Calculated properties

Formula & Symmetry & Case & Functional & Remark & Result & measured \\
\hline
C6H6O7 & P212121 & - & evGW@r²SCAN & - & theoretical minimum direct band gap 9.100 eV & - \\
Ba2PbTiO6 & #225 & +1% biaxial strain in the (001) plane & HSE06 hybrid DFT & - & theoretical minimum direct band gap 2.853 eV & - \\
CdIn4Sb4Se & #160 & - & HSE06 hybrid DFT & - & theoretical minimum direct band gap 0.308 eV & - \\
In2AlPAs2 & #156 & - & MS1 & - & theoretical minimum direct band gap 0.741 eV & - \\
SrCaTi4O10 & P1 & -3% biaxial strain in the (100) plane, other dimensions held & MS-PBEl & - & theoretical minimum direct band gap 3.423 eV & - \\
Mg2LaSbO6 & #146 & - & DD-PBE0 & - & theoretical minimum direct band gap 5.777 eV & - \\
ordered Mg0.5Hg0.25Cd0.25Se & #156 & - & HSE06 hybrid DFT & - & theoretical minimum direct band gap 1.530 eV; Voigt–Reuss–Hill shear modulus 16.46 GPa; isotropic Young's modulus in the Voigt–Reuss–Hill (VRH) scheme 44.47 GPa; elastic stiffness coefficient c11 73.57 GPa; elastic stiffness coefficient c12 41.79 GPa; elastic stiffness coefficient c13 34.13 GPa & - \\
AuSnAs & #5 & - & HSE06 hybrid DFT & - & theoretical minimum direct band gap 0.848 eV & - \\
Rb2KAg3Sb2 & #166 & -2% biaxial strain in the (10-10) plane & GW (G0W0@r²SCAN) & - & theoretical minimum direct band gap 1.921 eV & - \\
KNbN2 & #227 & on the lattice of KVN2 & DD-r²SCANH & - & theoretical minimum direct band gap 3.586 eV & - \\
CdZn2SeTe2 & #156 & +1.5% uniaxial strain along [11-20], other dimensions held & TASK & - & theoretical minimum direct band gap 1.364 eV & - \\
CuGaTe2 & #6 & +1.6% biaxial strain in the (001) plane & r²SCAN+D3(BJ) & doubtful: the gap is so narrow that the bands may be crossed or inverted & theoretical minimum direct band gap 0.426 eV & CuGaTe2 (I-42d): band gap = 1.24 eV (300 K, p-type) \\
BeCd6Se7 & #146 & - & DD-r²SCANH & - & theoretical minimum direct band gap 1.953 eV & - \\
LuAlTa2O8 & #3 & - & AK13 & - & theoretical minimum direct band gap 4.479 eV & - \\
AuCuIn2Se2Te2 & C2 & - & HSE06 hybrid DFT & - & theoretical minimum direct band gap 0.292 eV & - \\
ordered PbS0.4Se0.4Te0.2 & #12 & -2.25% uniaxial strain along [010] & HSE06 hybrid DFT & - & theoretical minimum direct band gap 0.736 eV; E_strain 6.364 meV per atom; axial stress under uniaxial loading (tensile positive) -3.179 GPa & - \\